dried a-SiO2 slab with a free OH coverage of 1.4 nm⁻² and strained Si exposed at the surface, intact adsorbed HfCp2Me2, adsorbate coverage of 0.69 per nm² by r2SCAN on r2SCAN+rVV10 geometries (remark: one small patch, and a learned potential made the glass; the surface is metastable, as it has a lower form; partly dissociated, with a bond stretched by over 18%; at best metastable, as a reacted form is lower) -> vacuum level with the adsorbate relative to that of the adsorbate-free surface -1.76 eV